First-principles data

HSE predicts that rhenium replacing tin in cassiterite (stannic oxide) (in its lowest form at each charge) (remark: the supercell may bias an open shell's anisotropy; not checked against measurements) has a ∂E^f/∂ε_biax, (001) plane, tensile ε > 0, q = +2, EF = VBM of 107 meV/% and a first derivative of the defect formation energy with respect to tensile strain, [100] uniaxial stress, q = +2, Fermi level pinned at the top of the valence band of 22 meV/%. DD-r2SCAN predicts that Nb on Zr's site next to a vacancy of Zr in monoclinic ZrO2 (P21/c) (in its lowest form at each charge) (remark: the supercell may bias an open shell's anisotropy; not checked against measurements) has a ∂E^f/∂ε_biax, (001) plane, tensile ε > 0, q = -4, EF = VBM of -248 meV/% and a first derivative of the defect formation energy with respect to tensile strain, [100] uniaxial stress, q = -4, Fermi level pinned at the top of the valence band of -193 meV/%. r²SCAN predicts that La on Zr's site next to N on O's site in ZrSiO4 (I41/amd) (in its lowest form at each charge) (remark: the pair may not be bound; the supercell may bias an open shell's anisotropy; not checked against measurements) has a ∂E^f/∂ε_biax, (001) plane, tensile ε > 0, q = -1, EF = VBM of -354 meV/%, a lowest slope of formation energy vs. tensile strain among defect orientations, uniaxial stress along [100], charge -1, Fermi level at the valence band maximum of -180 meV/% and an upper limit over orientations of the formation energy vs. tensile strain slope, uniaxial stress along [100], charge -1, Fermi energy at the valence band edge of -158 meV/%. DD-r2SCAN predicts that the (S_O–Fe_Ga) defect complex in monoclinic Ga2O3 (lowest-energy configuration for each charge state) (remark: the supercell may bias an open shell's anisotropy; not checked against measurements) has a ∂E^f/∂ε_biax, (001) plane, tensile ε > 0, q = -1, EF = VBM of -202 meV/% and a first derivative of the defect formation energy with respect to tensile strain, [100] uniaxial stress, q = -1, Fermi level pinned at the top of the valence band of -17 meV/%. DD-r2SCAN predicts that Hf on Si's site next to Hf on Si's site in beta-Si3N4 (P63/m) (in its lowest form at each charge) (remark: the supercell may bias an open shell's anisotropy; not checked against measurements) has a ∂E^f/∂ε_biax, (001) plane, tensile ε > 0, q = -1, EF = VBM of -485 meV/%, a lowest slope of formation energy vs. tensile strain among defect orientations, uniaxial stress along [100], charge -1, Fermi level at the valence band maximum of -182 meV/% and an upper limit over orientations of the formation energy vs. tensile strain slope, uniaxial stress along [100], charge -1, Fermi energy at the valence band edge of -59 meV/%. DD-r2SCAN predicts that the (Zn_Al–N_O) defect complex in α-Al2O3 (R-3c) (lowest-energy configuration for each charge state) (remark: the supercell may bias an open shell's anisotropy; not checked against measurements) has a ∂E^f/∂ε_biax, (001) plane, tensile ε > 0, q = -1, EF = VBM of -318 meV/%, a lowest slope of formation energy vs. tensile strain among defect orientations, uniaxial stress along [100], charge -1, Fermi level at the valence band maximum of -117 meV/% and an upper limit over orientations of the formation energy vs. tensile strain slope, uniaxial stress along [100], charge -1, Fermi energy at the valence band edge of -109 meV/%. DD-r2SCAN predicts that Ca on Hf's site next to W on Hf's site in monoclinic HfO2 (P21/c) (in its lowest form at each charge) (remark: the supercell may bias an open shell's anisotropy; not checked against measurements) has a ∂E^f/∂ε_biax, (001) plane, tensile ε > 0, q = -1, EF = VBM of -89 meV/% and a first derivative of the defect formation energy with respect to tensile strain, [100] uniaxial stress, q = -1, Fermi level pinned at the top of the valence band of -70 meV/%. r²SCAN predicts that the (V_Sc–N_O) defect complex in cubic Sc2O3 (Ia-3) (lowest-energy configuration for each charge state) (remark: the supercell may bias an open shell's anisotropy; not checked against measurements) has a minimum dE_f/dε over defect orientations for biaxial tensile strain in the (001) plane, q = +1, EF at the VBM of -35 meV/%, a maximum dE_f/dε over defect orientations for biaxial tensile strain in the (001) plane, q = +1, EF at the VBM of 36 meV/%, a lowest slope of formation energy vs. tensile strain among defect orientations, uniaxial stress along [110], charge +1, Fermi level at the valence band maximum of -20 meV/% and an upper limit over orientations of the formation energy vs. tensile strain slope, uniaxial stress along [110], charge +1, Fermi energy at the valence band edge of 50 meV/%. HSE gives the (Ga_Si–C_O) defect complex in alpha-quartz SiO2 (P3221) (lowest-energy configuration for each charge state) (remark: the pair may not be bound; the supercell may bias an open shell's anisotropy; depends on the cell's size; not checked against measurements) a ∂E^f/∂ε_biax, (001) plane, tensile ε > 0, q = -2, EF = VBM of -28 meV/%, a lowest slope of formation energy vs. tensile strain among defect orientations, uniaxial stress along [100], charge -2, Fermi level at the valence band maximum of -94 meV/% and an upper limit over orientations of the formation energy vs. tensile strain slope, uniaxial stress along [100], charge -2, Fermi energy at the valence band edge of 54 meV/%. r²SCAN predicts that Hg_Ge in rutile GeO2 (lowest-energy configuration for each charge state) (remark: the supercell may bias an open shell's anisotropy; not checked against measurements) has a slope of the defect formation energy versus biaxial strain in the (001) plane (tensile positive) for charge state 0 of -167 meV/% and a slope of defect formation energy vs. axial tensile strain, uniaxial stress in the [100] direction, q = 0 of -44 meV/%. HSE gives the (V_O–Ti_Hf) defect complex in zircon-type HfSiO4 (lowest-energy configuration for each charge state) (remark: the supercell may bias an open shell's anisotropy; not checked against measurements) a ∂E^f/∂ε_biax, (001) plane, tensile ε > 0, q = +1, EF = VBM of 9 meV/%, a lowest slope of formation energy vs. tensile strain among defect orientations, uniaxial stress along [100], charge +1, Fermi level at the valence band maximum of -88 meV/% and an upper limit over orientations of the formation energy vs. tensile strain slope, uniaxial stress along [100], charge +1, Fermi energy at the valence band edge of 97 meV/%. HSE predicts that the (O_i–Hf_Y) defect complex in bixbyite Y2O3 (lowest-energy configuration for each charge state) (remark: the supercell may bias an open shell's anisotropy; unreliable, as a carrier is only weakly bound; not checked against measurements) has a minimum dE_f/dε over defect orientations for biaxial tensile strain in the (001) plane, q = -2, EF at the VBM of -40 meV/%, a maximum dE_f/dε over defect orientations for biaxial tensile strain in the (001) plane, q = -2, EF at the VBM of -37 meV/%, a lowest slope of formation energy vs. tensile strain among defect orientations, uniaxial stress along [110], charge -2, Fermi level at the valence band maximum of -33 meV/% and an upper limit over orientations of the formation energy vs. tensile strain slope, uniaxial stress along [110], charge -2, Fermi energy at the valence band edge of 1 meV/%. DD-r2SCAN predicts that the (Zn_In–Mo_In) defect complex in cubic In2O3 (lowest-energy configuration for each charge state) (remark: the supercell may bias an open shell's anisotropy; not checked against measurements) has a minimum dE_f/dε over defect orientations for biaxial tensile strain in the (001) plane, q = +1, EF at the VBM of 56 meV/%, a maximum dE_f/dε over defect orientations for biaxial tensile strain in the (001) plane, q = +1, EF at the VBM of 85 meV/%, a lowest slope of formation energy vs. tensile strain among defect orientations, uniaxial stress along [110], charge +1, Fermi level at the valence band maximum of 9 meV/% and an upper limit over orientations of the formation energy vs. tensile strain slope, uniaxial stress along [110], charge +1, Fermi energy at the valence band edge of 42 meV/%. HSE predicts that the (N_O–N_O) defect complex in ordered Hf0.5Zr0.5O2 (Pc) (alloy with ordered site occupancies, energetically preferred defect structure taken separately for each charge) (remark: the supercell may bias an open shell's anisotropy; not checked against measurements) has a ∂E^f/∂ε_biax, (001) plane, tensile ε > 0, q = +1, EF = VBM of -62 meV/% and a first derivative of the defect formation energy with respect to tensile strain, [100] uniaxial stress, q = +1, Fermi level pinned at the top of the valence band of 15 meV/%. r²SCAN gives B on Si's site next to P on Si's site in Si2N2O (Cmc21) (in its lowest form at each charge) (remark: the supercell may bias an open shell's anisotropy; not checked against measurements) a ∂E^f/∂ε_biax, (001) plane, tensile ε > 0, q = +1, EF = VBM of 272 meV/% and a first derivative of the defect formation energy with respect to tensile strain, [100] uniaxial stress, q = +1, Fermi level pinned at the top of the valence band of 121 meV/%. DD-r2SCAN predicts that Cr_Al in rhombohedral LaAlO3 (lowest-energy configuration for each charge state) (remark: rough, as the host's stress is far from linear; the supercell may bias an open shell's anisotropy; not checked against measurements) has a ∂E^f/∂ε_biax, (001) plane, tensile ε > 0, q = +2, EF = VBM of -25 meV/%, a lowest slope of formation energy vs. tensile strain among defect orientations, uniaxial stress along [100], charge +2, Fermi level at the valence band maximum of -16 meV/% and an upper limit over orientations of the formation energy vs. tensile strain slope, uniaxial stress along [100], charge +2, Fermi energy at the valence band edge of 1 meV/%. HSE predicts that the (V_F–Y_Ca) defect complex in CaF2 (Fm-3m) (lowest-energy configuration for each charge state) (remark: the supercell may bias an open shell's anisotropy; not checked against measurements) has a ∂E^f/∂ε_biax, (001) plane, tensile ε > 0, q = +1, EF = VBM of -1 meV/% and a first derivative of the defect formation energy with respect to tensile strain, [110] uniaxial stress, q = +1, Fermi level pinned at the top of the valence band of 0 meV/%. HSE gives the (Na_Mg–N_O) defect complex in MgO (Fm-3m) (lowest-energy configuration for each charge state) (remark: the supercell may bias an open shell's anisotropy; not checked against measurements) a minimum dE_f/dε over defect orientations for biaxial tensile strain in the (001) plane, q = -1, EF at the VBM of -127 meV/%, a maximum dE_f/dε over defect orientations for biaxial tensile strain in the (001) plane, q = -1, EF at the VBM of -119 meV/%, a lowest slope of formation energy vs. tensile strain among defect orientations, uniaxial stress along [110], charge -1, Fermi level at the valence band maximum of -60 meV/% and an upper limit over orientations of the formation energy vs. tensile strain slope, uniaxial stress along [110], charge -1, Fermi energy at the valence band edge of -57 meV/%.